| Compound | Space group | Functional | Result |
|---|---|---|---|
| KNaBa$_2$I$_6$ | R3 | r2SCAN+rVV10 | mean atoms-in-molecules (AIM) basin volume for K 22.2 Å^3; mean atoms-in-molecules (AIM) basin volume for Na 10.4 Å^3; mean atoms-in-molecules (AIM) basin volume for Ba 30.3 Å^3; mean atoms-in-molecules (AIM) basin volume for I 60.6 Å^3 |
| LiBa$_2$Cu$_3$O$_6$ | Fmmm | r²SCAN | mean atoms-in-molecules (AIM) basin volume for Li 3.4 Å^3; mean atoms-in-molecules (AIM) basin volume for Ba 23.2 Å^3; mean atoms-in-molecules (AIM) basin volume for Cu 11.1 Å^3; mean atoms-in-molecules (AIM) basin volume for O 13.7 Å^3 |
| Pd$_5$InAl$_2$ | I4/mmm | r²SCAN | mean atoms-in-molecules (AIM) basin volume for Pd 18.7 Å^3; mean atoms-in-molecules (AIM) basin volume for In 15.7 Å^3; mean atoms-in-molecules (AIM) basin volume for Al 5.5 Å^3 |
| LaMg$_5$Ni | Cmcm | r²SCAN | mean atoms-in-molecules (AIM) basin volume for La 26.8 Å^3; mean atoms-in-molecules (AIM) basin volume for Mg 17.4 Å^3; mean atoms-in-molecules (AIM) basin volume for Ni 42.6 Å^3 |
| Ba$_3$Sr$_3$Au$_4$ | Amm2 | r²SCAN | mean atoms-in-molecules (AIM) basin volume for Ba 31.1 Å^3; mean atoms-in-molecules (AIM) basin volume for Sr 29.5 Å^3; mean atoms-in-molecules (AIM) basin volume for Au 42.2 Å^3 |
| Ca$_3$Ag$_2$Ga$_9$ | Immm | r²SCAN | mean atoms-in-molecules (AIM) basin volume for Ca 13.8 Å^3; mean atoms-in-molecules (AIM) basin volume for Ag 21.1 Å^3; mean atoms-in-molecules (AIM) basin volume for Ga 20.6 Å^3 |
| Ba6Mg7H26 | Immm | r²SCAN | mean atoms-in-molecules (AIM) basin volume for Ba 25.9 Å^3; mean atoms-in-molecules (AIM) basin volume for Mg 5.9 Å^3; mean atoms-in-molecules (AIM) basin volume for H 12.2 Å^3 |
| K$_2$BaBe$_2$H$_8$ | R-3m | r²SCAN | mean atoms-in-molecules (AIM) basin volume for K 20.0 Å^3; mean atoms-in-molecules (AIM) basin volume for Ba 26.7 Å^3; mean atoms-in-molecules (AIM) basin volume for Be 2.2 Å^3; mean atoms-in-molecules (AIM) basin volume for H 12.8 Å^3 |
| Ca$_5$MgAg$_6$ | Immm | r²SCAN | mean atoms-in-molecules (AIM) basin volume for Ca 15.0 Å^3; mean atoms-in-molecules (AIM) basin volume for Mg 7.7 Å^3; mean atoms-in-molecules (AIM) basin volume for Ag 34.0 Å^3 |
| CuAgAu$_3$ | C2/m | r²SCAN | mean atoms-in-molecules (AIM) basin volume for Cu 11.7 Å^3; mean atoms-in-molecules (AIM) basin volume for Ag 15.3 Å^3; mean atoms-in-molecules (AIM) basin volume for Au 18.6 Å^3 |
| Y$_2$GaAlC | P4/mmm | r²SCAN | mean atoms-in-molecules (AIM) basin volume for Y 16.1 Å^3; mean atoms-in-molecules (AIM) basin volume for Ga 32.2 Å^3; mean atoms-in-molecules (AIM) basin volume for Al 12.0 Å^3; mean atoms-in-molecules (AIM) basin volume for C 20.2 Å^3 |
| PbAuCl$_3$ | P2$_1$/c | r2SCAN+rVV10 | mean atoms-in-molecules (AIM) basin volume for Pb 22.9 Å^3; mean atoms-in-molecules (AIM) basin volume for Au 23.7 Å^3; mean atoms-in-molecules (AIM) basin volume for Cl 26.7 Å^3 |